Simulation summary

When CuNiZr4 (space group Cmmm) is calculated with HSE06 hybrid DFT, the density of states N(E) averaged over approximately E_F ± 0.2 eV is 0.470 states/eV per atom.